amorphous SiO2 with 4.1 OH per nm², dicarbonyl(cyclopentadienyl)(ethyl)ruthenium adsorbed, 1.45 nm² cell; ωB97M-V//r2SCAN+rVV10 (remark: not checked against measurements; one patch of a glass that a learned potential made; the slab has a lower form); adsorption energy for molecular (undissociated) adsorption, negative if favourable -1.03 eV